Simulation summary

orthorhombic VTiSi4 [F222], at p = 1.5 GPa by PBE => volume per atom 13.3 Å³ per atom
rhombohedral CoIr2Ru2 [R3m], +4.5% axial strain in the [0001] direction by PBEsol => volume per atom 13.6 Å³ per atom